First-principles data

According to ωB97X-D3(BJ), the product complex of the gas-phase silylation Ru(acac)2(CO)2 + SiH2Cl2 → Ru(SiHCl2)(acac)(CO)2 + Hacac (singlet; Hacac: acetylacetone (enol), acac: acetylacetonate) has a length of the Ru–O bond that is cleaved in the reaction of 2.31 Å, a MBO(Ru–O) for the bond broken during the reaction of 0.17, a length of the H–Si bond that is cleaved in the reaction of 5.30 Å, a MBO(H–Si) for the bond broken during the reaction of 0.00, a distance between the Ru and Si atoms that become bonded in the reaction of 2.29 Å and a bond order (Mayer) of the Ru–Si bond formed on going from reactants to products of 1.03.

According to ωB97X-D3(BJ), the gas-phase protolysis Ru(acac)3 + HI → Ru(acac)2I + Hacac (Hacac: acetylacetone (enol), acac: acetylacetonate) has a Ru–O bond distance (reacting bond, first reactant) of 2.00 Å, a MBO(Ru–O) for the reacting bond in the first reactant of 1.09, a net charge on the Ru atom in reactant 1 by Hirshfeld partitioning of 0.57 e, a bond distance d(H–I) (reactant 2, reacting bond) of 1.61 Å and a Mayer bond order (MBO) of the reactive H–I bond in the second reactant of 0.99.